Calculated properties

compound & symmetry & theory & transverse speed of sound in a polycrystal [km/s] & elastic Debye temperature [K] \\
\hline
monoclinic Bi$_2$InTe$_2$Se$_2$Cl & Cm & DFT-PBEsol & 1.267 & 137.8 \\